{"formula": "Sc3Ni8In", "sg": "R3m, rhombohedral", "case": "neutral nickel vacancy (VNi) (site 1 of 4), supercell size: 36 atoms", "xc": "SG4", "N(E) within ~0.4 eV of E_F [states/eV per atom]": 0.837}
{"formula": "RuNi2Cu", "sg": "Cm, monoclinic", "case": "zinc replacing copper (ZnCu), 1 out of 9", "xc": "r2SCAN", "lattice constant a [Å]": 4.445, "unit-cell edge length b [Å]": 2.566, "lattice constant c [Å]": 8.408, "mean dopant-site bond length (CN = 12) [Å]": 2.585, "volume change per atom [%]": 0.325}